- gaseous SOF3, name: trifluorooxosulfur: ωB97X-D3(BJ) maximum F-S-O angle 110 degrees